First-principles data

NbPd2 [Immm] (r2SCAN structure, axes a < b < c) was studied in LAK, where its product of bulk resistivity and electron mean free path for current along a, with constant mean free path equals 6.19 ×10⁻¹⁶ Ω m², its ρ₀λ product along b (constant mean free path approximation) equals 8.23 ×10⁻¹⁶ Ω m², its ρλ along the c axis at constant λ equals 15.2 ×10⁻¹⁶ Ω m² and its ρλ (constant λ, from direction-averaged σ) equals 8.60 ×10⁻¹⁶ Ω m².

Within DD-PBE0 on HSE06 geometries, C on O's site in β-Ga2O3 [C2/m] (charge +1, spin 1/2, on the O site with 3 Ga at a mean 1.87 Å, about Cs symmetry, nucleus: Ga with 5 O at 1.90 to 2.07 Å, 2.99 Å from the atom with the most spin) (remark: this charge is never the stable one; the isotropic part lacks core polarization) is found to have a gallium-69 contact hyperfine constant of 30.5 MHz and a ⁶⁹Ga anisotropic hyperfine parameter b (A∥ = a + 2b) of 1.95 MHz.

Within PW6B95-D3(BJ)//ωB97X-D3(BJ), the product complex of the gas-phase abstraction TiCpCl3 + H → TiCpCl2 + HCl (spin-1/2 state) (remark: not checked against measurements) is found to have a relative enthalpy ΔH at 298 K (isolated reactants taken as zero) of -113.5 kJ mol⁻¹.

Within PBE0-D3(BJ)//ωB97X-D3(BJ), the gas-phase dissociative electron attachment e⁻ + Si(CF3)Cl3 → SiCl3⁻ + CF3 (remark: not checked against measurements) is found to have a thermochemical threshold E_th(0 K) of 0.58 eV.

the reaction tmeda* → CH3N(CH2)CH2CH2N(CH3)CH3* + H* on Al/Ni-terminated NiAl(110) (tmeda: tetramethylethylenediamine) was studied in RPBE//rev-vdW-DF2 (remark: not checked against measurements), where its ΔE_r (each adsorbed species calculated separately) equals 0.63 eV.

Within LAK on r2SCAN geometries, an O atom (neighbours Ga at 1.89 Å (which has 3 O), Ga at 1.97 Å (4 O), In at 2.12 Å (5 O); 2.36 Å from the defect) at an O vacancy (charge +1; the missing O was bonded to 2 In, 1 Ga and 1 Zn; nearest metals Ga at 1.8 Å, Zn at 2.3 Å, In at 2.4 Å, In at 3.1 Å and Ga at 3.7 Å) in low-density a-InGaZnO4 (ρ = 5.24 g/cm³) (remark: not checked against measurements; a learned potential made the glass; this form is never the stable one in HSE06) is found to have a ¹⁷O Fermi contact term of -103 MHz, a principal ¹⁷O HFCC (smallest in magnitude) of -93.0 MHz, a ¹⁷O hyperfine tensor eigenvalue of second-largest magnitude of -93.0 MHz and a largest-magnitude principal component of the oxygen-17 hyperfine interaction of -124 MHz.

A freestanding [100]-oriented nanowire, 0.87 nm in diameter, of PtAl [P213] (Al10Pt10 per period, 20 atoms in total) was studied in RPBE on rescaled r2SCAN geometries (remark: not checked against measurements), where its per-atom excess energy E_exc vs. bulk (0 K) equals 0.642 eV/atom and its excess energy per unit nominal surface area at 0 K equals 1.50 J m-2.

the Cr–Fe pair (neutral atoms, isolated) (zero of energy at infinitely separated atoms, lowest electronic state obtained) was studied in scalar-relativistic Hartree-Fock (remark: not checked against measurements), where its interatomic potential energy U(r) at r = 0.2 Å equals 11452.8 eV, its interatomic potential energy U(r) at r = 0.25 Å equals 6950.3 eV, its interatomic potential energy U(r) at r = 0.3 Å equals 4447.4 eV, its interatomic potential energy U(r) at r = 0.35 Å equals 3003.2 eV, its interatomic potential energy U(r) at r = 0.4 Å equals 2125.3 eV and its interatomic potential energy U(r) at r = 0.45 Å equals 1542.9 eV.

Cu_5 cluster on monolayer MoTe2 (minimum-energy surface-parallel geometry) was studied in r2SCAN+rVV10 (remark: the program warned about an electronic state), where its d_min(Cu-Cu) in the cluster equals 2.33 angstrom, its d_min(Te_surf) equals 2.53 angstrom, its cluster net charge from Bader analysis equals 0.12 e, its net Hirshfeld spin moment of the cluster equals 0.5 μ_B and its binding energy of the cluster to the surface, relative to the free cluster in the same frozen geometry (positive if bound) equals 3.20 eV.

interstitial Cu in amorphous GeO2 (E_F = E_g/2 above the VBM) was studied in HSE06 on r2SCAN geometries (remark: not checked against measurements; a learned potential made the glass), where its thermodynamically stable charge state equals 1 e.

Within LDA, polar orthorhombic (Pca21) Hf0.5Zr0.5O2 with In on 12.5% of the cation sites and compensating vacancies on 3.12% of the O sites (no applied stress, Hf14Zr14In4O62 quasirandom supercell (one configuration), homogeneous reversal via polar-spacer layer interchange) (remark: the same calculation in r2SCAN+rVV10 missed its lab check; real films switch at far lower fields) is found to have an intrinsic switching field from the maximum slope of the energy path, forward of 7.6 MV/cm and a theoretical intrinsic coercivity from the steepest slope of the polarization-reversal path, backward of 4.2 MV/cm.

Within r2SCAN+rVV10, a free-standing HfO2 slab (parent phase: monoclinic P21/c, orientation: (010), cation layers: 6) (3 H2O adsorbed on each surface per 26 Å² cell) (remark: the same calculation in HSE06 missed its lab check; some molecules are loosely bound and turn easily; sensitive to the arrangement of H; the k-mesh can miss a band edge) is found to have an E_vac − E_VBM(bulk) averaged over both surfaces of 5.71 eV.

Ge on Si's site next to interstitial H in diamond cubic Si [Fd-3m] (charge 0, spin 1/2, about C3v symmetry, nucleus: Si with 4 Si at 2.36 Å, 4.46 Å from the atom with the most spin, mean of 3 alike) was studied in PBEsol on HSE06 geometries (remark: this charge is never the stable one; probably depends on the cell's size), where its Voronoi spin population of the atom equals 0.005 electrons.

A copper-for-hafnium substitution (Cu_{Hf}) in ordered Hf0.5Zr0.5O2 [Pc] (polar orthorhombic phase, Hf and Zr in alternate (001) planes, charge 0, spin 3/2, about C1 symmetry, nucleus: Hf with 7 O at 2.01 to 2.36 Å, 4.01 Å from the atom with the most spin) was studied in r2SCAN on HSE06 geometries (remark: hardly checked against measurements for such a metal; a lower, rearranged state exists; the isotropic part lacks core polarization), where its isotropic hyperfine coupling constant of ¹⁷⁷Hf equals -4.17 MHz and its ¹⁷⁷Hf anisotropic hyperfine parameter b (A∥ = a + 2b) equals 0.07 MHz.

Within harmonic transition-state theory on optB88-vdW//rev-vdW-DF2, the reaction Ti(N(CH3)2)* + H* → Ti* + HN(CH3)2* on Al-terminated Al3Ti(110) (remark: the same calculation in rev-vdW-DF2 missed its lab check on barriers) is found to have a log10(k_rev/s⁻¹) at 300 °C, per site at unit coverages of 6.0.

Within harmonic transition-state theory on r2SCAN+rVV10//rev-vdW-DF2, H atom transfer from adsorbed SiH3F to the Si-terminated CoSi2(111) surface, leaving SiH2F* (remark: the same calculation in rev-vdW-DF2 missed its lab check on barriers) is found to have a base-10 logarithm of the forward reaction rate constant in s⁻¹ at 200 °C of 8.9, a base-10 logarithm of the forward reaction rate constant in s⁻¹ at 300 °C of 9.3, a base-10 logarithm of the forward reaction rate constant in s⁻¹ at 400 °C of 9.7, a log10(k_rev/s⁻¹) at 300 °C, per site at unit coverages of -0.7 and a reactive sticking coefficient at 300 °C (log10) of -3.4.

MoBr2(a) → MoBr(a) + Br(a) on the Mo(111) facet was studied in r2SCAN+rVV10//rev-vdW-DF2 (remark: this method puts whole depositions too far uphill), where its ΔE_r (each adsorbed species calculated separately) equals -0.19 eV.

Within PBEsol, germanium interstitial migration in sapphire (aluminum(III) oxide) (path: the lowest for long-range travel, charge +4) (remark: not checked against measurements) is found to have a diffusion barrier of 3.42 eV.

Within HSE06, interstitial H in a heterostructure of monoclinic HfO2(010) between Pt(111) electrodes (inside the monoclinic HfO2 film, 8.8 Å off the outer plane of electrode atoms at interface no. 2, 9.4×10¹³ defects per square centimeter) (remark: one site in one model; run without spin) is found to have a defect charge state in electronic equilibrium with the electrode of 1 e, a number of electrons transferred from the defect to the electrode (Bader) of 0.40, a nearest-neighbour distance of the H atom (H–O) of 0.970 angstrom and a Bader charge of the H atom of 0.59 e.

Within r2SCAN+rVV10 with HSE06 band edges, a ruthenium-for-molybdenum substitution (Ru_{Mo}) in 3R-moly disulfide [R3m] (remark: less sure for a partly filled d or f shell; a charge may not be stable) is found to have a transition level ε(2+/1+) measured from the VBM of 0.02 eV and a transition level ε(2+/1+) measured down from the CBM of 1.41 eV.

Within transition-state theory on rev-vdW-DF2//r2SCAN+rVV10, the reaction Hf(NMe2)4 → Hf(NMe2)3* + NMe2* (Hf(NMe2)4 = tetrakis(dimethylamido)hafnium) at a full inhibitor layer of benzaldehyde (bound by benzaldehyde → C7H5O* + ½ H2; 2.0 per nm²) on bare W(110) surface (surface cell area 1.48 nm², p = 10 Pa) (remark: not checked against measurements; from a constrained structure, not a true saddle; the inhibitors move aside, over an unknown barrier; with estimated vibrations) is found to have a log10 of net reaction events per site per second at 150 °C, disregarding competing reactions of -11.0, a log10 of net reaction events per site per second at 250 °C, disregarding competing reactions of -10.2 and a log10 of net reaction events per site per second at 350 °C, disregarding competing reactions of -9.7.

Within PBEsol (partly with r2SCAN force constants) + T-matrix and Boltzmann transport, a phosphorus-for-oxygen substitution (P_{O}) in c-diindium trioxide (defect charge +1, P in a relaxed off-site position, scattering by free carriers excluded, 1e20 defects per cm³) (remark: the same calculation in r2SCAN missed its lab check on dopants that give free carriers; the defect's scattering is probably a little low) is found to have an average phonon-defect scattering rate at 0.5 THz of 0.18 ns⁻¹, an average phonon-defect scattering rate at 1 THz of 3.4 ns⁻¹, an average phonon-defect scattering rate at 1.5 THz of 25 ns⁻¹, an average phonon-defect scattering rate at 2 THz of 85 ns⁻¹, an average phonon-defect scattering rate at 3 THz of 110 ns⁻¹ and an average phonon-defect scattering rate at 4 THz of 93 ns⁻¹.

the anatase polymorph of TiO2 with substitution of 1 Ti by Be and 2 O by F in every 16 formula units (lowest in energy of the arrangements tried, cell shape and volume relaxed, space group P1) was studied in DD-PBE0 on r2SCAN+rVV10 geometries (remark: not checked against measurements), where its calculated band gap E_g equals 3.60 eV.

the +2 charge state of the peroxide created when holes self-trap in amorphous 2:1:3 In-Ga-Zn oxide (on atoms up to a few Å from an O site at the VB top, whose original bonds measured 2.00, 2.00 and 2.05 Å to Zn and 2.14 Å to In) was studied in r2SCAN (remark: a learned potential made the glass; not checked against measurements, and a related check on crystals missed; one site in one model; the holes would rather be in the valence band), where its transition level ε(2+/0) measured down from the CBM equals 1.25 eV and its transition level ε(2+/0) measured from the VBM equals -0.11 eV.

A Zn atom (bonded to 4 O and 1 H; to 4 O without the defect; 1.74 Å from the defect) at interstitial H (charge -1; as H on metal; nearest metals Zn at 1.7 Å, Zn at 1.7 Å, In at 2.7 Å, In at 3.2 Å and Zn at 3.4 Å) in amorphous InGaZnO_x (In/Ga/Zn molar ratio 2/1/2) was studied in HSE06 on r2SCAN geometries (remark: such values missed their lab check; a learned potential made the glass; usually not the lowest form at this charge), where its ⁶⁷Zn quadrupole coupling C_Q (eQV_zz/h) equals 18.1 MHz.

Within r2SCAN+rVV10, an interstitial carbon atom (C_{i}) in indium monoantimonide-I is found to have a nearest-neighbour distance d_NN of C (neighbour: Sb), charge +1 of 2.10 angstrom.

The reaction Mg(C5H5)2(g) + H* → MgC5H5* + C5H6(g) (exchange with a surface group; the molecule's C atom bonds to the surface group's H atom, and the rest of the molecule stays on the surface) at a surface P atom on H-covered InP(001)-2×2 (one H on each dimer, 1.39 nm² cell) was studied in HSE06-D3(BJ)//r2SCAN+rVV10 (remark: not checked against measurements), where its adsorption energy prior to reaction, negative for binding equals -1.12 eV, its overall reaction energy, from separated reactants to separated products equals -0.05 eV, its reaction energy from separated reactants to adsorbed products, before desorption equals -0.59 eV and its energy cost of desorbing the gaseous product from the surface equals 0.54 eV.

Within rev-vdW-DF2, the Au adatom on freestanding 1L-WS2 (2H, biaxial strain ε = +4%) is found to have an equilibrium charge state at midgap of 0.00 e.

Within rev-vdW-DF2, free-standing 2H-WSe2 monolayer with an adsorbed Ti atom (remark: the same atoms are lower as another defect; not checked against measurements) is found to have a binding energy of the free neutral atom to the sheet (positive if bound) of 1.82 eV.

Within r2SCAN+rVV10, Zn/Ta co-doped rocksalt GaN with 33.3% Zn and 16.7% Ta on the cation sites (σ = 0, single SQS configuration, Ga24Zn16Ta8N48) is found to have an effective coordination number (ECN) of N of 5.6 and an average first-shell bond length of N of 2.128 angstrom.

An interstitial sodium atom (Na_{i}) in cubic diamond (carbon) ([defect] = 1×10²⁰ cm⁻³, q = +1, ignoring scattering from mobile carriers) was studied in r2SCAN + T-matrix and Boltzmann transport (remark: this method missed its lab check on dopants that give free carriers), where its average defect scattering rate of 4 THz phonons from the force-constant difference alone equals 0.97 ns⁻¹, its average defect scattering rate of 6 THz phonons from the force-constant difference alone equals 5.6 ns⁻¹, its average defect scattering rate of 8 THz phonons from the force-constant difference alone equals 21 ns⁻¹, its average defect scattering rate of 12 THz phonons from the force-constant difference alone equals 120 ns⁻¹, its average defect scattering rate of 16 THz phonons from the force-constant difference alone equals 170 ns⁻¹ and its average defect scattering rate of 24 THz phonons from the force-constant difference alone equals 270 ns⁻¹.

Within a mean-field microkinetic model on optB88-vdW//rev-vdW-DF2 (worse than guessing on published processes), thermal ALD of Rh on Rh(111) from RhCl3, then HCOOH (doses: 10 Pa for 2 s then 100 Pa for 10 s, with 5 s purges) (remark: this model missed its lab check; unlimited, CVD-like growth from an endless supply of gas) is found to have a net per-cycle Rh growth at 300 °C of 4.8 atoms/nm² and a net per-cycle Rh growth at 400 °C of 56 atoms/nm².